Calculated properties

When Rb2S2 in Immm is calculated with r²SCAN+rVV10, the formation energy from the elements is -1.09 eV per atom. We ran r²SCAN+rVV10 on monoclinic Rb3PrNd2Te6 in C2/m and found that its formation energy from the elements is -1.67 eV per atom. When SrW8O24 in I-42m is calculated with r²SCAN+U, the formation energy from the elements is -2.29 eV per atom. When Y6CoIn2 in Imm2 is calculated with DFT-r2SCAN, the formation energy from the elements is -0.35 eV per atom. We ran DFT-r2SCAN on NbNi4P16 in C2/c and found that its formation energy from the elements is -0.36 eV per atom. We ran r²SCAN+rVV10 on monoclinic CsTl5Br6 in C2/m and found that its formation energy from the elements is -1.10 eV per atom. When Ti2Zn in Cmcm is calculated with DFT-r2SCAN, the formation energy from the elements is -0.13 eV per atom. We ran r²SCAN+U on monoclinic KFe(SO5)(SO4) in P2_1/m and found that its formation energy from the elements is -1.53 eV per atom. We ran r²SCAN+U+rVV10 on rhombohedral RbCo2SnCl8 in R-3 and found that its formation energy from the elements is -1.21 eV per atom. When cubic Cu3Sn4O12 in Im-3 is calculated with DFT-r2SCAN, the formation energy from the elements is -1.36 eV per atom. We ran r²SCAN+rVV10 on monoclinic Ca3In2As4 in C2/c and found that its formation energy from the elements is -0.98 eV per atom. We ran DFT-r2SCAN on monoclinic YAu8In2 in C2/m and found that its formation energy from the elements is -0.33 eV per atom. When La8Mg2Al in C2/m is calculated with DFT-r2SCAN, the formation energy from the elements is -0.10 eV per atom. When Cs2CrCl4 in Cmce is calculated with r²SCAN+U+rVV10, the formation energy from the elements is -1.95 eV per atom. When uzonite (tetraarsenic pentasulfide) is calculated with r²SCAN+rVV10, the formation energy from the elements is -0.16 eV per atom. We ran DFT-r2SCAN on monoclinic V2RuRh in C2/m and found that its formation energy from the elements is -0.38 eV per atom. We ran DFT-r2SCAN on tetragonal CaPtAl5 in P4/mmm and found that its formation energy from the elements is -0.54 eV per atom. When orthorhombic Sc2Pd2Si3 in Cmcm is calculated with DFT-r2SCAN, the formation energy from the elements is -0.88 eV per atom. When tetragonal CsRbCd2Sb2 in P4mm is calculated with r²SCAN+rVV10, the formation energy from the elements is -0.52 eV per atom. We ran DFT-r2SCAN on CrNiRh6 in P4/mmm and found that its formation energy from the elements is -0.07 eV per atom. We ran r²SCAN+rVV10 on tetragonal Cs3IrCl7 in P4/mbm and found that its formation energy from the elements is -1.66 eV per atom. We ran r²SCAN+rVV10 on monoclinic La4As2PSe in P2/m and found that its formation energy from the elements is -1.99 eV per atom. We ran r²SCAN+rVV10 on trigonal RbNaHfBr6 in P-31c and found that its formation energy from the elements is -1.73 eV per atom. We ran r²SCAN+rVV10 on elemental bismuth-IV in Cmce and found that its formation energy from the elements is 0.12 eV per atom.